Calculated properties

rev-vdW-DF2 predicts that an ordered monolayer of the phosphonic acid C18H39O3P (R-PO(OH)2 → RPO3H* + H*, R = octadecyl, H* on a surface anion) on bare monoclinic HfO2(-111) (remark: not checked against measurements; a small difference, which magnifies errors; at one density or more, a proton has passed between the heads, so the equation gives their average form; at one density or more, protons moved, so the layer isn't quite the equation's product) has a differential reaction energy per molecule from 2.29 to 4.58 molecules/nm² (negative = favorable) of -3.1 eV.

RPBE//r²SCAN+rVV10 gives an inhibitor layer of trimethylamine (bound by NMe3 → C3H8N* + ½ H2) on bare Cu(111) (1.48 nm² cell) (remark: r2SCAN+rVV10 missed its lab check on layers' densities and losses; this layer may not form) a ΔE_rxn per added molecule, 0 → 0.7 nm⁻² of 1.33 eV, a ΔE_rxn per added molecule, 0.7 → 1.3 nm⁻² of 1.54 eV and a ΔE_rxn per added molecule, 1.3 → 2 nm⁻² of 1.51 eV.

r²SCAN+rVV10 on rev-vdW-DF2 geometries predicts that an ordered monolayer of the silanetriol C2H8O3Si (O-H* + R-Si(OH)3 → O-Si(OH)2R* + H2O, R = ethyl) on α-Al2O3(0001) (hydroxylated, 15.3 μ-OH/nm²) (remark: not checked against measurements; the silanes aren't cross-linked; a small difference, which magnifies errors) has a differential reaction energy per molecule from 3.41 to 5.11 molecules/nm² (negative = favorable) of 0.9 eV.

optB88-vdW on rev-vdW-DF2 geometries predicts that an ordered monolayer of the thiol C6H6S (R-SH → RS* + H*, R = phenyl, H* on a surface anion) on bare (101)-oriented anatase TiO2 substrate (remark: not checked against measurements; a small difference, which magnifies errors) has a differential reaction energy per molecule from 3.45 to 5.17 molecules/nm² (negative = favorable) of -0.2 eV.

r²SCAN+rVV10 gives an inhibitor layer of butanethiol (bound by BuSH → C4H9S* + H*) on bare TiC(100) (1.21 nm² cell) (remark: this method missed its lab check on layers' densities and losses) a ΔE_rxn per added molecule, 0 → 0.8 nm⁻² of -1.64 eV, a ΔE_rxn per added molecule, 0.8 → 1.6 nm⁻² of -1.53 eV, a ΔE_rxn per added molecule, 1.6 → 2.5 nm⁻² of -1.19 eV and a ΔE_rxn per added molecule, 2.5 → 3.3 nm⁻² of -0.76 eV.

optB88-vdW on rev-vdW-DF2 geometries gives an ordered monolayer of the sulfonic acid C6H6O3S (R-SO3H → RSO3* + H*, R = phenyl, H* on a surface anion) on bare m-WO3(001) surface (remark: not checked against measurements; a small difference, which magnifies errors; at one density or more, protons moved, so the layer isn't quite the equation's product) a differential reaction energy per molecule from 1.84 to 3.69 molecules/nm² (negative = favorable) of -1.9 eV.

r²SCAN+rVV10 on rev-vdW-DF2 geometries predicts that an ordered monolayer of the thiol C12H26S (R-SH → RS* + ½ H2, R = dodecyl) on bare Rh(111) substrate (remark: not checked against measurements; a small difference, which magnifies errors) has a differential reaction energy per molecule from 4.02 to 4.60 molecules/nm² (negative = favorable) of -2.7 eV and a differential reaction energy per molecule from 4.60 to 5.36 molecules/nm² (negative = favorable) of -1.6 eV.

r²SCAN+rVV10 predicts that an inhibitor layer of acetylacetone (enol) (bound by Hacac + NH2* → C5H7O2* + NH3) on a-Si3N4 surface bearing 4.3 NH2 groups and 4.3 NH groups per nm² (slab cell with a surface area of 1.16 nm²) (remark: this method missed its lab check on layers' densities and losses; one patch of a glass that a learned potential made; the slab has a lower form; this layer may not form) has a ΔE_rxn per added molecule, 0 → 0.9 nm⁻² of -0.43 eV, a ΔE_rxn per added molecule, 0.9 → 1.7 nm⁻² of -0.32 eV, a ΔE_rxn per added molecule, 1.7 → 2.6 nm⁻² of -0.39 eV, a ΔE_rxn per added molecule, 2.6 → 3.4 nm⁻² of -0.05 eV and a ΔE_rxn per added molecule, 3.4 → 4.3 nm⁻² of 1.88 eV.

BEEF-vdW on rev-vdW-DF2 geometries gives an ordered monolayer of the amine C6H7N (R-NH2 → RNH2*, R = phenyl) on pristine Cu2O(111) (remark: not checked against measurements; a non-stoichiometric surface may be more stable; a small difference, which magnifies errors; at one density or more, not every molecule is bonded to the surface; at one density or more, includes a rearrangement of the surface) a differential reaction energy per molecule from 3.23 to 4.84 molecules/nm² (negative = favorable) of -0.1 eV.

optB88-vdW//r²SCAN+rVV10 gives an inhibitor layer of methanethiol (bound by MeSH → CH3S* + ½ H2) on clean molybdenum (110) surface (slab cell with a surface area of 1.54 nm²) (remark: r2SCAN+rVV10 missed its lab check on layers' densities and losses; its electronic state is in doubt) a ΔE_rxn per added molecule, 0 → 0.7 nm⁻² of -2.50 eV, a ΔE_rxn per added molecule, 0.7 → 1.3 nm⁻² of -2.46 eV, a ΔE_rxn per added molecule, 1.3 → 2.6 nm⁻² of -2.42 eV, a ΔE_rxn per added molecule, 2.6 → 3.3 nm⁻² of -2.45 eV, a ΔE_rxn per added molecule, 3.3 → 4.6 nm⁻² of -2.30 eV and a ΔE_rxn per added molecule, 4.6 → 5.2 nm⁻² of -2.02 eV.

r²SCAN+rVV10 on rev-vdW-DF2 geometries gives an ordered monolayer of the silanetriol C12H28O3Si (O-H* + R-Si(OH)3 → O-Si(OH)2R* + H2O, R = dodecyl) on α-quartz SiO2(0001) with 9.7 geminal silanols per nm² (remark: not checked against measurements; the silanes aren't cross-linked; a small difference, which magnifies errors; at one density or more, includes a rearrangement of the surface) a differential reaction energy per molecule from 3.25 to 4.87 molecules/nm² (negative = favorable) of -2.1 eV.

rev-vdW-DF2//r²SCAN+rVV10 predicts that an inhibitor layer of acetic acid (bound by AcOH → C2H3O2* + ½ H2) on clean platinum (111) surface (slab cell with a surface area of 1.67 nm²) (remark: r2SCAN+rVV10 missed its lab check on layers' densities and losses) has a ΔE_rxn per added molecule, 4.8 → 6 nm⁻² of -0.29 eV, a ΔE_rxn per added molecule, 6 → 6.6 nm⁻² of -0.21 eV, a ΔE_rxn per added molecule, 6.6 → 7.2 nm⁻² of 0.02 eV and a ΔE_rxn per added molecule, 7.2 → 7.8 nm⁻² of 1.63 eV.

HSE06-D3(BJ)//r²SCAN+rVV10 gives an inhibitor layer of butanethiol (bound by BuSH + OH* → C4H9S* + H2O) on hydroxylated rutile SnO2(110), with 4.7 terminal OH and 4.7 bridging OH per nm² (slab cell with a surface area of 1.29 nm²) (remark: r2SCAN+rVV10 missed its lab check on layers' densities and losses; this layer may not form) a ΔE_rxn per added molecule, 0 → 0.8 nm⁻² of -0.49 eV, a ΔE_rxn per added molecule, 0.8 → 1.6 nm⁻² of -0.56 eV, a ΔE_rxn per added molecule, 1.6 → 2.3 nm⁻² of -0.37 eV, a ΔE_rxn per added molecule, 2.3 → 3.1 nm⁻² of -0.34 eV and a ΔE_rxn per added molecule, 3.1 → 3.9 nm⁻² of 0.29 eV.

optB88-vdW//r²SCAN+rVV10 gives an inhibitor layer of butyl(dimethylamino)dimethylsilane (bound by SiMe2(nBu)(NMe2) → SiC8H20N* + ½ H2) on clean tungsten (110) surface (slab cell with a surface area of 1.48 nm²) (remark: r2SCAN+rVV10 missed its lab check on layers' densities and losses) a ΔE_rxn per added molecule, 0 → 0.7 nm⁻² of -1.64 eV, a ΔE_rxn per added molecule, 0.7 → 1.3 nm⁻² of -1.68 eV, a ΔE_rxn per added molecule, 1.3 → 2 nm⁻² of -0.70 eV and a ΔE_rxn per added molecule, 2 → 2.7 nm⁻² of -0.22 eV.

optB88-vdW on rev-vdW-DF2 geometries predicts that an ordered monolayer of the phosphonic acid C18H39O3P (R-PO(OH)2 → RPO3H* + ½ H2, R = octadecyl) on bare Ta(110) substrate (remark: not checked against measurements; a small difference, which magnifies errors) has a differential reaction energy per molecule from 3.72 to 4.35 molecules/nm² (negative = favorable) of -5.0 eV and a differential reaction energy per molecule from 4.35 to 5.21 molecules/nm² (negative = favorable) of -4.3 eV.

RPBE//r²SCAN+rVV10 gives an inhibitor layer of acetic acid (bound by AcOH → C2H3O2* + ½ H2) on bare Co(0001) (1.47 nm² cell) (remark: r2SCAN+rVV10 missed its lab check on layers' densities and losses) a ΔE_rxn per added molecule, 4.8 → 5.4 nm⁻² of 0.24 eV, a ΔE_rxn per added molecule, 5.4 → 6.1 nm⁻² of 0.83 eV, a ΔE_rxn per added molecule, 6.1 → 6.8 nm⁻² of 1.75 eV and a ΔE_rxn per added molecule, 6.8 → 7.5 nm⁻² of 2.21 eV.